DFT results

With vdW-DF, we obtain for ordered Sr2PtCd3Al2.5Ga1.5 in Fmm2 (remark: doubtful: it includes the strain energy of another functional's geometry) a formation energy of -0.5 eV/atom. Calculations on AuPt4Sn in P21/m with SevenNet-l3i5 (machine-learned potential) yield a formation energy of -0.2 eV/atom. Calculations on NiSi3Zr3 in C2/m with vdW-DF-cx (remark: doubtful: it includes the strain energy of another functional's geometry) yield a formation energy of -1.0 eV/atom. With BEEF-vdW, we obtain for CHfN3Zr3 in P4mm (remark: doubtful: it includes the strain energy of another functional's geometry) a formation energy of -1.5 eV/atom. Calculations on RuV4W in P4/mmm with PET-OMat-S (machine-learned potential) yield a formation energy of -0.2 eV/atom. Calculations on BaGePd2 in R-3m with r2SCAN yield a formation energy of -0.7 eV/atom. With PET-OMat-S (machine-learned potential), we obtain for Ca6S5Se in C2/m a formation energy of -2.1 eV/atom. Calculations on Cu3AgHg2Si2S8 in P1 with optPBE-vdW (remark: doubtful: it includes the strain energy of another functional's geometry) yield a formation energy of -0.4 eV/atom. With SevenNet-l3i5 (machine-learned potential), we obtain for Sc2GaAlAs4 in Amm2 a formation energy of -0.6 eV/atom. With BEEF-vdW, we obtain for Ag2CuSbSe4 in I-42m (remark: doubtful: it includes the strain energy of another functional's geometry) a formation energy of -0.1 eV/atom. Calculations on MgPd8 in I4/mmm with HSE06 (remark: doubtful: it includes the strain energy of another functional's geometry) yield a formation energy of -0.3 eV/atom. Calculations on BaCoCuF6 in C2 with r2SCAN (remark: doubtful: it includes the strain energy of another functional's geometry) yield a formation energy of -2.8 eV/atom. Calculations on Hf2MoPd in P4/mmm with r2SCAN yield a formation energy of -0.5 eV/atom. With HSE06, we obtain for AgTe8V4 in F-43m (remark: doubtful: it includes the strain energy of another functional's geometry) a formation energy of -0.5 eV/atom. With r2SCAN+SOC, we obtain for Ga8MgPd6 in R-3 (remark: doubtful: it includes the strain energy of another functional's geometry) a formation energy of -0.6 eV/atom. Calculations on Cs2Pb2Se4Sr in C2/m with r2SCAN+rVV10 (remark: doubtful: it includes the strain energy of another functional's geometry) yield a formation energy of -1.3 eV/atom. With HSE06, we obtain for Mo2Ga2C in P63/mmc a formation energy of -0.2 eV/atom. With PBEsol, we obtain for Ir4MgSc5 in P4/mmm a formation energy of -0.8 eV/atom. Calculations on As2SSc3 in P-3m1 with HSE06 (remark: doubtful: it includes the strain energy of another functional's geometry) yield a formation energy of -1.8 eV/atom. With PBEsol, we obtain for CaCoO2 in Cmmm (remark: doubtful) a formation energy of -1.7 eV/atom. With optB88-vdW, we obtain for C2Mo2NbW in P21 (remark: doubtful: it includes the strain energy of another functional's geometry) a formation energy of -0.3 eV/atom. Calculations on As6Mg4NbSb in Cm with LAK (remark: doubtful: it includes the strain energy of another functional's geometry) yield a formation energy of -0.3 eV/atom. Calculations on ScSnY in P4/nmm with BEEF-vdW (remark: doubtful: it includes the strain energy of another functional's geometry) yield a formation energy of -0.6 eV/atom. Calculations on Ru2PtAl3 in P4/mmm with PET-OMat-S (machine-learned potential) yield a formation energy of -0.8 eV/atom.